the aqueous cleavage of the Si-N bond of SiF3-N(SiH3)2 (a cluster model of silicon nitride) by H2PO4⁻, 3 further explicit waters, etchant at 1 mol/L, associative path
functional: ωB97M-V/SMD//B3LYP-D4
remark: this method missed its lab check; the vibrations don't confirm a saddle
electronic energy of the fifth transition state relative to the separated reactants (H transfer): -85.3 kJ/mol